First-principles data

Calculations on CsNbSe2 (P63/mmc) with r2SCAN+rVV10 yield a calculated E_g (direct) of 0.97 eV.